Computed values

formula, symmetry, case, theory, remark, result
VZn2BiO6, "P-1, No. 2", "O monovacancy, Wyckoff position 2i (0.44, 0.62, 0.19)", r2SCAN with HSE06 band edges, -, ε(2+/+) − E_v 2.70 eV; E_c − ε(2+/+) 1.34 eV
CdRb4Br6(01-12) surface, "R-3c, No. 167", "Br termination above Rb, from the bulk band edges", r2SCAN+rVV10, -, ionization energy 7.32 eV
orthorhombic MoO3, -, "F atom occupying an O lattice site, 4c site (0.09, 0.25, 0.52), in equilibrium with the host's decomposition products", r2SCAN+rVV10 with HSE06 band edges, further charges may be stable, defect formation energy at the valence band maximum (q = +1) -1.99 eV
rutile SnO2, "P42/mnm, No. 136", Sn monovacancy adjacent to a H interstitial defect, PBE0, v_Sn–H_i can rearrange into a lower defect; v_Sn(-4) may not be converged; v_Sn can rearrange into a lower defect, "pair binding energy ((V_Sn-H_i)^{3-} formed from V_Sn^{4-} + H_i^{+}, positive means attraction) 3.37 eV"
BiLaBa2O6(11-1) surface, "C2/m, No. 12", "O termination above LaBiO2, from the bulk band edges", r2SCAN meta-GGA, -, ionization energy 5.20 eV
hexagonal GaN, -, O atom occupying a N lattice site adjacent to a Sc atom occupying a Ga lattice site, r2SCAN meta-GGA, -, "pair binding energy ((O_N-Sc_Ga)^{+} formed from O_N^{+} + Sc_Ga^{0}, positive means attraction) 0.35 eV"
Cu2Cd0.7Zn0.3GeTe4, "I-42m, No. 121", random solid solution, HSE06 hybrid DFT, -, computed electronic band gap 0.59 eV
V6Fe4Mg3O24(010) surface, "P-1, No. 2", O (out of FeO3) termination above FeO2 (out of FeO3) and V, r2SCAN+U, -, height of occupied surface states above the valence-band maximum (VBM) 0.48 eV; azimuthally averaged tensile surface stress 1.7 N/m
Rh4FeSi2(10-11) surface, "R-3m, No. 166", "Rh termination above Si, Rh and Fe", r2SCAN meta-GGA, -, surface energy per unit area 2.14 J m⁻²
TiSnS3, Pnma, "(001) surface, ending in S over Sn", r2SCAN+rVV10, -, computed surface electronic gap 0.38 eV
Tl2I3O9, "P-1, No. 2", "F atom occupying an O lattice site, Wyckoff position 2i (0.32, 0.84, 0.33)", HSE06 hybrid DFT, further charges may be stable, ε(+/-) − E_v 2.26 eV; E_c − ε(+/-) 0.70 eV
CrCaO4(101) surface, "I41/amd, No. 141", "O termination above Cr, O and 2 O, from the bulk band edges", HSE06 hybrid DFT, -, ionization energy 9.91 eV
Nb5BaO8(100) surface, "P4/m, No. 83", a half-occupied layer of Ba termination above O, r2SCAN meta-GGA, -, surface energy per unit area 1.07 J m⁻²
LiCaYBr6, P-31c, O on Br's site, r2SCAN+rVV10 with HSE06 band edges, -, PL band width W(300 K) for electron capture by the 0 state 0.64 eV
Mo6SrSe4S4(001) surface, "P1, No. 1", "Se termination above MoSeS and, on the other side, Sr termination above Se and Mo", r2SCAN meta-GGA, -, mean surface excess energy per unit area 0.56 J m⁻²; mean tensile surface stress averaged over in-plane directions 0.1 N/m
MoSi2-type Au2Al, I4/mmm, "(101) surface, ending in half a plane of Al over Au", r2SCAN meta-GGA, -, surface energy per unit area 1.08 J m⁻²